Calculated properties

splitting of CH3NCH* into CH3N* and CH* on the Al3Ti(110) surface with aluminum as the outermost layer by RPBE//rev-vdW-DF2 → reaction barrier measured from the adsorbed reactant 0.65 eV